Calculations on Kr in Im-3m with PBEsol+D3(BJ) yield an energy relative to hcp of 3.76 meV per atom.